First-principles data

* Ag₇Hf₆F₃₁ (R3̄): r2SCAN meta-GGA gap slope with pressure 5.4 meV/GPa, computed gap slope with log volume -0.49 eV, computed least direct gap slope with log volume -0.43 eV, hydrostatic bulk modulus 90.8 GPa
* SbSe₂ (Cm): r2SCAN+rVV10 gap slope with pressure -31.6 meV/GPa, computed gap slope with log volume 0.87 eV, computed least direct gap slope with log volume 0.87 eV, hydrostatic bulk modulus 27.4 GPa
* KNbSi2O7 (P4bm): r2SCAN meta-GGA gap slope with pressure 5.2 meV/GPa, computed gap slope with log volume -0.49 eV, computed least direct gap slope with log volume -0.07 eV, hydrostatic bulk modulus 94.5 GPa
* La₃BiO₆ (R3̄): r2SCAN meta-GGA gap slope with pressure -1.9 meV/GPa, computed gap slope with log volume 0.23 eV, computed least direct gap slope with log volume -0.09 eV, hydrostatic bulk modulus 120 GPa
* ZrTiMoO₆ (Pc): r2SCAN+U gap slope with pressure -8.9 meV/GPa, computed gap slope with log volume 1.97 eV, computed least direct gap slope with log volume 1.97 eV, log moment slope with log volume 0.24, hydrostatic bulk modulus 221 GPa
* SrAg₂FeF₈ (P2/m): r2SCAN+U gap slope with pressure -20.1 meV/GPa, computed gap slope with log volume 0.62 eV, computed least direct gap slope with log volume 0.69 eV, log moment slope with log volume 0.01, hydrostatic bulk modulus 30.9 GPa
* Ca₂ZnRhO₆ (C2/m): r2SCAN meta-GGA gap slope with pressure -7.6 meV/GPa, computed gap slope with log volume 1.11 eV, computed least direct gap slope with log volume 1.61 eV, log moment slope with log volume 0.20, hydrostatic bulk modulus 146 GPa
* ordered Mg₀.₅Zn₀.₅Se (R3m): r2SCAN+rVV10 gap slope with pressure 67.2 meV/GPa, computed gap slope with log volume -3.90 eV, computed least direct gap slope with log volume -3.90 eV, hydrostatic bulk modulus 58.0 GPa
* Nb₄O₅ (P4₂/nmc): r2SCAN meta-GGA gap slope with pressure -6.6 meV/GPa, computed gap slope with log volume 1.64 eV, computed least direct gap slope with log volume 0.01 eV, log moment slope with log volume 0.96, hydrostatic bulk modulus 247 GPa
* Na₃VO₃S (R3c): r2SCAN meta-GGA gap slope with pressure -1.9 meV/GPa, computed gap slope with log volume 0.08 eV, computed least direct gap slope with log volume 0.08 eV, hydrostatic bulk modulus 39.6 GPa
* ordered GeSe₀.₂₅S₀.₇₅ (P1̄): r2SCAN+rVV10 gap slope with pressure -49.6 meV/GPa, computed gap slope with log volume 1.29 eV, computed least direct gap slope with log volume 1.29 eV, hydrostatic bulk modulus 26.0 GPa
* Sr₂CuF₇ (C2/c): r2SCAN meta-GGA gap slope with pressure -4.7 meV/GPa, computed gap slope with log volume 0.16 eV, computed least direct gap slope with log volume 0.48 eV, hydrostatic bulk modulus 33.6 GPa
* C₁₀H₂₀CaN₂O₈S₂ (P1̄): r2SCAN+rVV10 gap slope with pressure -139 meV/GPa, computed gap slope with log volume 2.48 eV, computed least direct gap slope with log volume 2.09 eV, hydrostatic bulk modulus 17.9 GPa
* Ca₆Ge₂O (Fm3̄m): r2SCAN meta-GGA gap slope with pressure -19.7 meV/GPa, computed gap slope with log volume 0.91 eV, computed least direct gap slope with log volume 1.37 eV, hydrostatic bulk modulus 46.1 GPa
* AgMg₃(CO₃)₄ (C2): r2SCAN meta-GGA gap slope with pressure 9.7 meV/GPa, computed gap slope with log volume -0.96 eV, computed least direct gap slope with log volume -1.05 eV, log moment slope with log volume -0.05, hydrostatic bulk modulus 98.5 GPa
* Na₂B₂S₅ (Pnma): r2SCAN meta-GGA gap slope with pressure 28.4 meV/GPa, computed gap slope with log volume -0.45 eV, computed least direct gap slope with log volume -0.43 eV, hydrostatic bulk modulus 15.9 GPa